First-principles data

| crystal | space group | case | method | remark | result |
|---|---|---|---|---|---|
| Cu2HgSiSSe3 | Cm | - | PBEsol | doubtful: the gap is so narrow that the bands may be crossed or inverted | calculated smallest direct gap 0.133 eV |
| rhombohedral Co1 Ge2 Ni1 Si2 | R3m, no. 160 | under an applied pressure of 7.5 GPa | r2SCAN | - | density of states within about 0.2 eV of the Fermi level 0.191 states/eV per atom |
| orthorhombic Ag2 Ge1 S1 Te2 | Cmc2₁, no. 36 | uniaxial strain ∥ [100]: +1.6% | HSE06 | - | onset of strong absorption (10 per μm) 1.415 eV; reflectance at 589 nm 30.89 %; refractive index at 589 nm 3.058; extinction coefficient at 589 nm 1.110; refractive index at 193 nm 1.858; extinction coefficient at 193 nm 1.860 |
| rhombohedral Mn1 Pt7 | R3̄m, no. 166 | - | r2SCAN | - | elastic constant C44 68.16 GPa; largest spin moment on one atom 4.288 μB; Poisson's ratio (Hill average) 0.363; longitudinal speed of sound in a polycrystal 4.242 km/s; transverse speed of sound in a polycrystal 1.965 km/s; elastic Debye temperature 266.2 K |